Simulation summary

When a Ga atom (bonded to 4 O; 2.59 Å from the defect) at interstitial H (charge -1; as a hydroxyl; nearest metals Zn at 2.6 Å, Ga at 2.6 Å, Ga at 2.7 Å, In at 3.3 Å and In at 3.3 Å) in non-crystalline In–Ga–Zn oxide with [In]:[Ga]:[Zn] = 1:3:2 is calculated with r²SCAN (remark: such values missed their lab check; a learned potential made the glass; metals trap two of the electrons, and in HSE06 such forms are almost never as stable as charge +1), the quadrupole coupling C_Q of ⁷¹Ga is 10.4 MHz and the field-gradient asymmetry η is 0.79.
When a neutral Al atom on Ga's site in clean (10-10) face of GaN (cell cross-section 1.32 nm² parallel to the surface) is calculated with ωB97M-V//r2SCAN+rVV10 (remark: r2SCAN+rVV10 missed its lab check), the segregation energy from the sixth atomic layer to the top atomic layer (negative if favourable) is 0.32 eV, the segregation energy from the sixth atomic layer to the second atomic layer (negative if favourable) is -0.10 eV, the segregation energy from the sixth atomic layer to the third atomic layer (negative if favourable) is 0.04 eV and the segregation energy from the sixth atomic layer to the fourth atomic layer (negative if favourable) is 0.00 eV.
When anatase TiO2:Ca (2 Ca replacing Ti, 2 O vacancies, 8-formula-unit cell) (lowest-energy configuration found, relaxed to zero stress, space group P-1) is calculated with r2SCAN+rVV10 (remark: not checked against measurements; the anatase cell is probably only metastable; the anatase cell is partly reconstructed), the effective coordination number of Ca is 5.9, the largest displacement of Ca from its ideal site is 0.96 Å and the largest displacement of O from its ideal site is 1.30 Å.
We ran harmonic transition-state theory on RPBE//rev-vdW-DF2 on breakdown of CNC(CH2)NC* into CH2CNC* and CN* on an Ru(0001) surface carrying a preadsorbed O layer of 9.8 atoms per nm² (1.02 nm² surface supercell) and found that its log10 of the forward rate constant in s⁻¹ (200 °C) is -6.3, its log10 of the forward rate constant in s⁻¹ (300 °C) is -2.9, its log10 of the forward rate constant in s⁻¹ (400 °C) is -0.5 and its log10 of the backward rate constant in s⁻¹ (300 °C, per site at unit coverages) is 13.1.
We ran DD-RSH-CAM on As incorporated on the Ta sublattice in B-Ta2O5 (C2/c) and found that its transition level above valence band (+1/0) is 1.82 eV, its transition level below conduction band (+1/0) is 3.83 eV, its transition level above valence band (0/-2) is 3.66 eV and its transition level below conduction band (0/-2) is 1.99 eV.
When an O atom (bonded to 2 In and 2 Zn at 1.91 to 2.49 Å) in low-density a-InGaZnO4 (ρ = 5.53 g/cm³) (pristine, quenched model 7) is calculated with HSE06 on r2SCAN geometries (remark: such values missed their lab check; a learned potential made the glass), the quadrupole coupling C_Q of ¹⁷O is 3.10 MHz.
We ran r2SCAN on r2SCAN+rVV10 geometries on a free-standing (110) film of 4 cation layers cut from rutile (P42/mnm) TiO2 (2×1 cell, with 1 NH3 taken up on each face per 38 Å² cell) (remark: not checked against measurements; sensitive to the arrangement of H) and found that its magnitude of the difference between its faces' vacuum levels is 0.00 eV.
When fluorine substituting for oxygen in amorphous indium gallium zinc oxide (In:Ga:Zn = 4:2:3) (fourfold-coordinated O site, originally 1.82 Å from Ga, 1.97 and 2.02 Å from two Zn, 2.26 Å from In) is calculated with HSE06 (remark: a learned potential made the glass; not checked against measurements; one site in one model), the transition level below conduction band (+1/-1) is -0.91 eV.
When a freestanding 1.27-nm-diameter nanowire oriented along the [2-1-10] direction of Co (P6_3/mmc) (30 atoms per period) is calculated with RPBE on rescaled PBEsol geometries (remark: not checked against measurements), the excess energy over the bulk crystal (0 K) is 0.466 eV/atom and the excess energy per nominal surface area (0 K) is 2.18 J/m².
We ran rev-vdW-DF2 on the dissociation of adsorbed MoO(NH2)Cl into adsorbed MoO(NH2) and Cl on Mo/N-terminated β-Mo2N(001) and found that its Mo-Cl distance in the transition state (breaking bond) is 3.09 Å, its magnitude of the transition state's imaginary frequency (rigid slab) is 56 cm-1, its net Bader charge on the adsorbate in the transition state is -1.11 e and its zero-point correction to the forward barrier is -0.02 eV.
We ran scalar-relativistic r2SCAN on the Ga–W pair (neutral atoms, isolated) (screened-to-unscreened ratio of the internuclear potential, for the lowest state found) (remark: not checked against measurements) and found that its screening function (0.8 Å apart) is 0.0110 and its screening function (0.9 Å apart) is 0.00746.
When a Zn atom (bonded to 5 O; 3.25 Å from the defect) at interstitial H (charge -1; as H on metal; nearest metals Zn at 1.6 Å, Zn at 1.7 Å, Zn at 2.9 Å, Ga at 3.0 Å and Zn at 3.2 Å) in a-GaZnO (Ga:Zn = 1:2) is calculated with LAK on r2SCAN geometries (remark: such values missed their lab check; a learned potential made the glass; usually not the lowest form at this charge), the quadrupole coupling C_Q of ⁶⁷Zn is -30.0 MHz.